DFT results

- SiC₂N₄ [Pn3̄m], Rh_Si, substitution level 1/8: r2SCAN+D3(BJ)-ATM cell spin magnetic moment 1 μB, maximum spin magnetic moment on a single atom 0.673 μB
- H₆AsNO₄ [I4̄2d], C_N, substitution level 1/4: HSE cell spin magnetic moment 1 μB
- NaCaYF6 [P3], neutral F interstitial, 27-atom cell: PBEsol+SOC cell spin magnetic moment 1 μB, maximum spin magnetic moment on a single atom 0.550 μB, maximum absolute m_orb over all atomic sites 0.010 μB
- β′-MoO3 [P21/c], Rh substituting for Mo (site 2 of 2), 1 in 8: r²SCAN cell spin magnetic moment 3 μB, maximum spin magnetic moment on a single atom 0.902 μB
- B1 potassium chloride, O_Cl, doped with 25% oxygen: TASK cell spin magnetic moment 1 μB, maximum spin magnetic moment on a single atom 0.599 μB
- silver(I) carbonate [P6̄], B_C (site 1 of 3), substitution level 1/6: mBEEF (remark: doubtful: the moment doesn't fit the electron count, so bands are partly filled on this k-mesh) cell spin magnetic moment 0.777 μB, maximum spin magnetic moment on a single atom 0.068 μB
- CsNbP₂O₈ [C2/m], N_O (site 1 of 3), substitution level 1/24: SOGGA cell spin magnetic moment 1 μB, maximum spin magnetic moment on a single atom 0.431 μB
- NiB₂SiO₆ [R3̄], Bi_Ni, substitution level 1/7: GGA-PBEsol cell spin magnetic moment 11 μB, maximum spin magnetic moment on a single atom 1.538 μB
- pinchite (Hg₅O₄Cl₂), N_O, substitution level 1/16: DFT-LDA cell spin magnetic moment 1 μB, maximum spin magnetic moment on a single atom 0.865 μB
- NaLa2TaO6 [R3], neutral Na-on-La antisite (site 1 of 2), 30-atom cell: B3PW91 cell spin magnetic moment 2 μB
- rhombohedral perovskite lanthanum gallate, Eu_La, doped with 25% europium: GGA-PBEsol cell spin magnetic moment 6 μB, maximum spin magnetic moment on a single atom 6.097 μB
- In4Se3S [Imm2], Sb substituting for Se (site 1 of 3), 1 in 12: r2SCAN+rVV10 cell spin magnetic moment 0.924 μB, maximum spin magnetic moment on a single atom 0.221 μB
- Fe₃GaSn₂ [P6/mmm], Ga_Fe×, 36-site supercell: r2SCAN+rVV10 (remark: doubtful) cell spin magnetic moment 3.008 μB
- MgSc₆HfO₁₂ [C2], Hf_Sc× (site 2 of 4), 40-site supercell: TASK cell spin magnetic moment 1 μB, maximum spin magnetic moment on a single atom 0.447 μB
- LaCO [C2/m], As substituting for C, 1 in 8: GGA-PBEsol cell spin magnetic moment 1 μB, maximum spin magnetic moment on a single atom 0.199 μB
- 3R-molybdenum disulphide [R3m], Bi_Mo, substitution level 1/12: r²SCAN cell spin magnetic moment 1 μB, maximum spin magnetic moment on a single atom 0.220 μB
- beta-strontium cyanamide [R3̄m], Ge_N, substitution level 1/16: TASK cell spin magnetic moment 1.001 μB, maximum spin magnetic moment on a single atom 0.336 μB
- CsRb₃Zn₂Sn₂ [Pm], Li_Zn, substitution level 1/8: vdW-DF2 (remark: doubtful: the moment doesn't fit the electron count, so bands are partly filled on this k-mesh) cell spin magnetic moment 0.655 μB, maximum spin magnetic moment on a single atom 0.086 μB
- pyrite-type platinum pernitride, F_N, substitution level 1/16: MS-PBEl (remark: doubtful: the moment doesn't fit the electron count, so bands are partly filled on this k-mesh) cell spin magnetic moment 1.123 μB, maximum spin magnetic moment on a single atom 0.581 μB
- NaAuS₂O₈ [P2₁/c], Vac_Na×, 48-site supercell: GGA-PBEsol cell spin magnetic moment 1 μB, maximum spin magnetic moment on a single atom 0.047 μB
- delafossite YCuO₂ [R3̄m], P_O, substitution level 1/26: GGA-PBEsol cell spin magnetic moment 1 μB, maximum spin magnetic moment on a single atom 0.225 μB
- Sr₃ZnPtO₆ [R3̄c], Sb_Pt, substitution level 1/4: DFT-LDA (remark: doubtful) cell spin magnetic moment 0.000 μB, maximum spin magnetic moment on a single atom 0.000 μB
- 6H-silicon carbide [P6₃mc], F_C (site 1 of 3), substitution level 1/24: SCAN+rVV10 (remark: doubtful) cell spin magnetic moment 0.258 μB, maximum spin magnetic moment on a single atom 0.014 μB
- spinel magnesium orthogermanate, Bi_Ge, substitution level 1/8: GGA-PBEsol cell spin magnetic moment 1 μB, maximum spin magnetic moment on a single atom 0.169 μB
- Ba2BO3Br [P-3m1], Ge substituting for B, 1 in 6: AM05 cell spin magnetic moment 1 μB, maximum spin magnetic moment on a single atom 0.276 μB
- MgZrIrCo [F4̄3m], Pt_Co, substitution level 1/8: HSE (remark: doubtful) cell spin magnetic moment 1.748 μB
- SrIn₂SnO₆ [R3], Ga_Sn, substitution level 1/4: r2SCAN+D3(BJ) cell spin magnetic moment 1 μB, maximum spin magnetic moment on a single atom 0.225 μB
- Ba₂TlPCl₂ [P6̄m2], Tl_Ba×, 24-site supercell: AM05 cell spin magnetic moment 0.997 μB, maximum spin magnetic moment on a single atom 0.234 μB
- CaZn₃F₈ [Cm], Vac_Zn× (site 1 of 3), 36-site supercell: r2SCAN-L (remark: doubtful) cell spin magnetic moment 2 μB
- hexagonal rubidium hexafluorogermanate [P6₃mc], Rbᵢ×, 36-site supercell: LC-ωPBE (remark: doubtful) cell spin magnetic moment 1 μB
- L12 Pt3In [Pm-3m], Fe substituting for In, 1 in 8: r²SCAN (remark: doubtful) cell spin magnetic moment 5.418 μB
- CoTeBr [Cm], Vac_Br×, 36-site supercell: HSE (remark: doubtful) cell spin magnetic moment 1 μB